Computed values

SiO2/Si(001) interface, Si atom (bonded to 1 O at 1.65 Å and 3 Si at 2.35 to 2.47 Å; 1.2 Å into the Si from the interface) in a stack / HSE06 ΔSCF (remark: atoms' shifts narrowly missed their lab check; one small model of the interface; the frozen core made Si's shifts 12% too large in test molecules) / core-level Si 2p binding-energy shift (relative to the mean line inside the Si) 1.09 eV